Calculations on a technetium dopant on a zirconium site in monoclinic ZrO2 (charge +1, spin 1, about C1 symmetry, nucleus: Zr with 7 O at 2.04 to 2.28 Å, 3.43 Å from the atom with the most spin) with r2SCAN on HSE06 geometries (remark: hardly checked against measurements for such a metal; the isotropic part is numerically unsure by about 3 MHz; the isotropic part lacks core polarization; in a test radical the isotropic part was over 25% off the all-electron value) yield a ⁹¹Zr isotropic hyperfine coupling constant of -5.68 MHz.